First-principles data

When thermal ALD of RuAl on Al-terminated RuAl(100) from Ru(tmm)(CO)3, then AlH(CH3)2 (doses: 10 Pa for 2 s then 100 Pa for 10 s, with 5 s purges, tmm: trimethylenemethane) is calculated with a mean-field microkinetic model on optB88-vdW//rev-vdW-DF2 (worse than guessing on published processes) (remark: this model missed its lab check; growth from the precursor alone may be false; the model has no sink for the precursor's carbon, so any that stays limits growth; no growth of RuAl, with solid C favoured; that may be false, as this functional puts deposition too far uphill; not yet steady), the net GPC (Al, 200 °C) is 0.049 atoms/nm² and the net GPC (Ru, 200 °C) is 0.00 atoms/nm².